formula & system & theory & remark & result \\
\hline
amorphous HfO2 with 6.7 OH per nm² & reaction [CHO2]* + HfCl4 → Cl* + [CHO2]HfCl3* at a full inhibitor layer of HCOOH (bound by HCOOH + OH* → CHO2* + H2O; 6.7 per nm²), 1.19 nm² cell, gas at 10 Pa & transition-state theory on optB88-vdW//r2SCAN+rVV10 & not checked against measurements; from a constrained structure, not a true saddle; no saddle was found; one patch of a glass that a learned potential made; with estimated vibrations & lg(r$_f$ / s⁻¹) per site, reverse reaction excluded, T = 250 °C 4.0 \\
pristine TiN(100) & reaction [C2H5S]* + MoCl5 → Cl* + [C2H5S]MoCl4* at a full inhibitor layer of diethyl sulfide (bound by Et2S → C2H5S* + C2H5*; 2.2 per nm²), surface cell area 1.78 nm², p = 10 Pa & transition-state theory on rev-vdW-DF2//r2SCAN+rVV10 & not checked against measurements; from a constrained structure, not a true saddle; no saddle was found; with estimated vibrations & lg(r$_f$ / s⁻¹) per site, reverse reaction excluded, T = 400 °C 4.1 \\